Calculated properties

Ga-site vacancy near the interface of Al2O3 on GaAs(001) terminated by Ga, 9.0 Å into the GaAs from interface 2, the lower cation-terminated (001) face of GaAs against Al2O3, at a site bonded to 4 As / HSE06 (remark: one site in one model; a metastable level; the defect moves or rebonds away from this site; not converged with the cell's size; this method missed its lab check) / transition level below conduction band of GaAs (0/-1): 1.15 eV / transition level above valence band of amorphous Al2O3 (0/-1): 2.91 eV / transition level below conduction band of amorphous Al2O3 (0/-1): 2.53 eV